First-principles data

Calculations on tetragonal Rb$_2$SnH$_5$F in I4mm, #107 (ε_[100] = +1.5%, uniaxial) with HSE06+BSE yield a binding energy of the first direct exciton of 0.928 eV. With HSE06+BSE, we obtain for Mg7MnO8 in P4/mmm a binding energy of the first direct exciton of 0.853 eV, a reflectance at 589 nm of 7.756 % and a real part of the complex refractive index at 589 nm of 1.772.